When the addition reaction WO2Cl2 + SiH4 → WH(O)(SiH3O)Cl2 in the gas phase is calculated with ωB97X-D3(BJ), the Hirshfeld charge on the W in the first reactant is 0.78 e, the Si-H distance (reacting bond in the second reactant) is 1.48 Å, the Si-H Mayer bond order (reacting bond in the second reactant) is 0.96 and the Hirshfeld charge on the Si in the second reactant is 0.29 e.
When the gas-phase oxidative addition WCp2 + H2 → WH2Cp2 is calculated with ωB97X-D3(BJ), the Hirshfeld charge on the W in the first reactant is 0.20 e, the H-H distance (reacting bond in the second reactant) is 0.76 Å and the H-H Mayer bond order (reacting bond in the second reactant) is 1.00.
We ran ωB97X-D3(BJ) on the gas-phase oxidative addition of HCl to W(CO)5 to form WHCl(CO)5 and found that its Hirshfeld charge on the W in the first reactant is 0.13 e, its Cl-H distance (reacting bond in the second reactant) is 1.28 Å, its Cl-H Mayer bond order (reacting bond in the second reactant) is 0.99 and its Hirshfeld charge on the Cl in the second reactant is -0.13 e.
We ran ωB97X-D3(BJ) on the addition reaction WO2Cl2 + SiH2Cl2 → WO(SiH2ClO)Cl3 in the gas phase and found that its Hirshfeld charge on the W in the first reactant is 0.78 e, its Si-Cl distance (reacting bond in the second reactant) is 2.04 Å, its Si-Cl Mayer bond order (reacting bond in the second reactant) is 1.18 and its Hirshfeld charge on the Si in the second reactant is 0.35 e.
We ran ωB97X-D3(BJ) on the addition reaction WOF4 + SiH4 → WH(SiH3O)F4 in the gas phase and found that its Hirshfeld charge on the W in the first reactant is 1.01 e, its Si-H distance (reacting bond in the second reactant) is 1.48 Å, its Si-H Mayer bond order (reacting bond in the second reactant) is 0.96 and its Hirshfeld charge on the Si in the second reactant is 0.29 e.
We ran ωB97X-D3(BJ) on the gas-phase addition WOCl4 + H2O → W(OH)2Cl4 and found that its Hirshfeld charge on the W in the first reactant is 0.69 e, its H-O distance (reacting bond in the second reactant) is 0.96 Å and its H-O Mayer bond order (reacting bond in the second reactant) is 1.00.
We ran ωB97X-D3(BJ) on the gas-phase oxidative addition WCp2 + CH4 → WH(CH3)Cp2 and found that its Hirshfeld charge on the W in the first reactant is 0.20 e, its C-H distance (reacting bond in the second reactant) is 1.10 Å, its C-H Mayer bond order (reacting bond in the second reactant) is 1.00 and its Hirshfeld charge on the C in the second reactant is -0.17 e.
We ran ωB97X-D3(BJ) on the addition reaction WOCl4 + SiH4 → WH(SiH3O)Cl4 in the gas phase and found that its Hirshfeld charge on the W in the first reactant is 0.69 e, its Si-H distance (reacting bond in the second reactant) is 1.48 Å, its Si-H Mayer bond order (reacting bond in the second reactant) is 0.96 and its Hirshfeld charge on the Si in the second reactant is 0.29 e.
When the addition reaction WOF4 + NH3 → W(NH2)(OH)F4 in the gas phase is calculated with ωB97X-D3(BJ), the Hirshfeld charge on the W in the first reactant is 1.01 e, the H-N distance (reacting bond in the second reactant) is 1.01 Å and the H-N Mayer bond order (reacting bond in the second reactant) is 1.00.